Simulation summary

Q: What does PBE0-D3(BJ)//ωB97X-D3(BJ) give for dissociative electron ionisation of an isolated PH(SiH3) molecule into PH⁺, neutral SiH3 and 2 outgoing electrons (remark: not checked against measurements)?
A: The reaction threshold energy from thermochemistry at 0 K is 13.07 eV.

Q: What does ωB97M-V//ωB97X-D3(BJ) give for O⁻ formation from gaseous PO2Br by electron-induced ion-pair dissociation, leaving POBr⁺ (remark: not checked against measurements)?
A: The reaction threshold energy from thermochemistry at 0 K is 14.04 eV.

Task: estimate the CCSD(T)//ωB97X-D3(BJ) result for the gas-phase dissociative electron attachment e⁻ + Hdmap → (CH3)2NCH2CHCH3⁻ + OH (parent molecule: 1-dimethylamino-2-propanol) (remark: not checked against measurements).
Answer: reaction threshold energy from thermochemistry at 0 K 4.02 eV

Q: What does PBE0-D3(BJ)//ωB97X-D3(BJ) give for the gas-phase dissociative electron attachment e⁻ + WOS → WS + O⁻ (remark: not checked against measurements; a ground state's spin is unsure)?
A: The reaction threshold energy from thermochemistry at 0 K is 5.66 eV.

Q: What does B2GP-PLYP-D3(BJ)//ωB97X-D3(BJ) give for the gas-phase dissociative ionization e⁻ + CoOBr → CoBr + O⁺ + 2 e⁻ (remark: not checked against measurements; spin-contaminated; an electronic state is unsure)?
A: The reaction threshold energy from thermochemistry at 0 K is 18.49 eV.

Task: estimate the B2GP-PLYP-D3(BJ)//ωB97X-D3(BJ) result for the gas-phase dissociative ionization e⁻ + Se(CF3)2 → Se(CF3) + CF3⁺ + 2 e⁻ (remark: not checked against measurements).
Answer: reaction threshold energy from thermochemistry at 0 K 11.65 eV

Q: What does r2SCAN-D4//ωB97X-D3(BJ) give for dissociative electron attachment to gas-phase TeCl3 yielding TeCl2⁻ + Cl (remark: not checked against measurements)?
A: The reaction threshold energy from thermochemistry at 0 K is -0.89 eV.

Task: estimate the ωB97M-V//ωB97X-D3(BJ) result for the gas-phase dissociative electron attachment e⁻ + WHF → WF⁻ + H (remark: not checked against measurements).
Answer: reaction threshold energy from thermochemistry at 0 K 1.77 eV

Q: What does B2GP-PLYP-D3(BJ)//ωB97X-D3(BJ) give for the gas-phase dissociative ionization e⁻ + SnMe3(CH2tBu) → SnMe3⁺ + CH2tBu + 2 e⁻ (remark: not checked against measurements)?
A: The reaction threshold energy from thermochemistry at 0 K is 9.17 eV.

Task: estimate the PBE0-D3(BJ)//ωB97X-D3(BJ) result for the gas-phase dissociative electron attachment e⁻ + RuMeF3 → RuMeF2⁻ + F (remark: not checked against measurements; a ground state's spin is unsure).
Answer: reaction threshold energy from thermochemistry at 0 K 1.45 eV

Q: What does PBE0-D3(BJ)//ωB97X-D3(BJ) give for the gas-phase dissociative ionization e⁻ + W(CO)5(NH3) → W(CO)5⁺ + NH3 + 2 e⁻ (remark: not checked against measurements)?
A: The reaction threshold energy from thermochemistry at 0 K is 9.78 eV.

Q: What does r2SCAN-D4//ωB97X-D3(BJ) give for the gas-phase dissociative ionization e⁻ + GaMe(NiPr2) → Ga(NiPr2) + CH3⁺ + 2 e⁻ (remark: not checked against measurements)?
A: The reaction threshold energy from thermochemistry at 0 K is 11.16 eV.

Task: estimate the B2GP-PLYP-D3(BJ)//ωB97X-D3(BJ) result for the TaCl2I + Cl⁻ channel of DEA to gaseous TaCl3I (remark: not checked against measurements; a ground state's spin is unsure).
Answer: reaction threshold energy from thermochemistry at 0 K 1.02 eV

Q: What does B2GP-PLYP-D3(BJ)//ωB97X-D3(BJ) give for O⁻ formation from gaseous PO2I by electron-induced ion-pair dissociation, leaving POI⁺ (remark: not checked against measurements)?
A: The reaction threshold energy from thermochemistry at 0 K is 13.18 eV.

Task: estimate the r2SCAN-D4//ωB97X-D3(BJ) result for the gas-phase dissociative electron attachment e⁻ + AlMe(CF3) → Al(CF3)⁻ + CH3 (remark: not checked against measurements).
Answer: reaction threshold energy from thermochemistry at 0 K 1.12 eV

Q: What does CCSD(T)//ωB97X-D3(BJ) give for Cl⁻ formation from gaseous FeCl3 by electron-induced ion-pair dissociation, leaving FeCl2⁺ (remark: not checked against measurements)?
A: The reaction threshold energy from thermochemistry at 0 K is 9.02 eV.

Task: estimate the r2SCAN-D4//ωB97X-D3(BJ) result for the gas-phase dissociative ionization e⁻ + RuMeCl → RuCl⁺ + CH3 + 2 e⁻ (remark: not checked against measurements; a ground state's spin is unsure).
Answer: reaction threshold energy from thermochemistry at 0 K 10.34 eV

Q: What does B2GP-PLYP-D3(BJ)//ωB97X-D3(BJ) give for the gas-phase ion-pair formation e⁻ + AlMe3(C2H4) → AlMe2(C2H4)⁺ + CH3⁻ + e⁻ (remark: not checked against measurements)?
A: The reaction threshold energy from thermochemistry at 0 K is 8.89 eV.

Q: What does ωB97M-V//ωB97X-D3(BJ) give for the gas-phase dissociative electron attachment e⁻ + SiH2(NCMe) → SiH(NCMe)⁻ + H (NCMe: acetonitrile) (remark: not checked against measurements)?
A: The reaction threshold energy from thermochemistry at 0 K is 2.03 eV.

Task: estimate the CCSD(T)//ωB97X-D3(BJ) result for the gas-phase ion-pair formation e⁻ + SiCl2(OEt) → SiCl2⁻ + OEt⁺ (rearranged) + e⁻ (remark: not checked against measurements).
Answer: reaction threshold energy from thermochemistry at 0 K 8.22 eV

Task: estimate the ωB97M-V//ωB97X-D3(BJ) result for the gas-phase dipolar dissociation e⁻ + FeH2(CO)2 → FeH2(CO)⁻ + CO⁺ + e⁻ (remark: not checked against measurements).
Answer: reaction threshold energy from thermochemistry at 0 K 13.77 eV

Task: estimate the r2SCAN-D4//ωB97X-D3(BJ) result for the gas-phase ion-pair formation e⁻ + ZnMe(NEt2) → ZnMe⁻ + NEt2⁺ (rearranged) + e⁻ (remark: not checked against measurements).
Answer: reaction threshold energy from thermochemistry at 0 K 7.41 eV

Q: What does PBE0-D3(BJ)//ωB97X-D3(BJ) give for the gas-phase dissociative ionization e⁻ + IrCp(py) → IrCp⁺ + pyridine + 2 e⁻ (py: pyridine) (remark: not checked against measurements)?
A: The reaction threshold energy from thermochemistry at 0 K is 10.05 eV.

Q: What does B2GP-PLYP-D3(BJ)//ωB97X-D3(BJ) give for the gas-phase dissociative ionization e⁻ + InEt2(hmds) → InEt(hmds) + C2H5⁺ + 2 e⁻ (hmds: bis(trimethylsilyl)amido) (remark: not checked against measurements)?
A: The reaction threshold energy from thermochemistry at 0 K is 10.52 eV.

Task: estimate the CCSD(T)//ωB97X-D3(BJ) result for dissociative electron attachment to gas-phase PbBr2 yielding PbBr⁻ + Br (remark: not checked against measurements).
Answer: reaction threshold energy from thermochemistry at 0 K 1.54 eV

Q: What does r2SCAN-D4//ωB97X-D3(BJ) give for the gas-phase dissociative ionization e⁻ + SbMe2 → SbMe + CH3⁺ + 2 e⁻ (remark: not checked against measurements)?
A: The reaction threshold energy from thermochemistry at 0 K is 12.25 eV.

Task: estimate the ωB97M-V//ωB97X-D3(BJ) result for dissociative electron ionisation of an isolated W(NH2)2 molecule into W(NH2)⁺, neutral NH2 and 2 outgoing electrons (remark: not checked against measurements; a ground state's spin is unsure).
Answer: reaction threshold energy from thermochemistry at 0 K 10.82 eV

Task: estimate the CCSD(T)//ωB97X-D3(BJ) result for the gas-phase dissociative electron attachment e⁻ + CH2CHO → CH2=C=O⁻ + H (parent molecule: vinoxy radical) (remark: not checked against measurements).
Answer: reaction threshold energy from thermochemistry at 0 K 1.84 eV

Q: What does ωB97M-V//ωB97X-D3(BJ) give for the gas-phase DEA channel Ir(SiH3)(CO)4 + e⁻ → Ir(SiH3)(CO)3⁻ + CO (remark: not checked against measurements)?
A: The reaction threshold energy from thermochemistry at 0 K is -0.77 eV.

Task: estimate the PBE0-D3(BJ)//ωB97X-D3(BJ) result for the gas-phase ion-pair formation e⁻ + AlMe(SMe) → Al(SMe)⁺ + CH3⁻ + e⁻ (remark: not checked against measurements).
Answer: reaction threshold energy from thermochemistry at 0 K 10.01 eV

Q: What does ωB97M-V//ωB97X-D3(BJ) give for the gas-phase dissociative ionization e⁻ + ScCl2(OiPr) → ScCl2 + OiPr⁺ (rearranged) + 2 e⁻ (remark: not checked against measurements)?
A: The reaction threshold energy from thermochemistry at 0 K is 10.63 eV.

Q: What does B2GP-PLYP-D3(BJ)//ωB97X-D3(BJ) give for dissociative electron attachment to gas-phase GeH3(SiH3) yielding GeH2(SiH3)⁻ + H (remark: not checked against measurements)?
A: The reaction threshold energy from thermochemistry at 0 K is 1.51 eV.